First-principles data

the intermediate in the aqueous cleavage of the Si-C bond of Si(OH)3-CF3 (a cluster model of a low-k film, as made or after a plasma) by HF2⁻, 3 further explicit waters, etchant at 1 mol/L, associative path; at this point: adduct by ωB97M-V/SMD//B3LYP-D4 => Si-C Wiberg bond order (bond to the leaving group) 0.59, intrinsic atomic orbital charge on the central Si 1.78 e, intrinsic atomic orbital charge on the leaving C 0.54 e, Si-F Wiberg bond order (new bond) 0.45
second transition state in the aqueous cleavage of the Si-C bond of SiF3-C2H5 (a cluster model of a low-k film, as made or after a plasma) by water, 3 further explicit waters, in pure water, associative path; at this point: Si-C breaks and 2 H transfers by ωB97M-V/SMD//B3LYP-D4 => Si-C Wiberg bond order (bond to the leaving group) 0.45, intrinsic atomic orbital charge on the central Si 1.96 e, intrinsic atomic orbital charge on the leaving C -0.70 e
intermediate in the aqueous cleavage of the Si-C bond of Si(OH)2F-CH2SiH3 (a cluster model of SiC or SiCO) by water (helped by NH3), 3 further explicit waters, etchant at 1 mol/L, associative path; at this point: adduct by ωB97M-V/SMD//B3LYP-D4 => Si-C Wiberg bond order (bond to the leaving group) 0.73, intrinsic atomic orbital charge on the central Si 1.81 e, intrinsic atomic orbital charge on the leaving C -1.12 e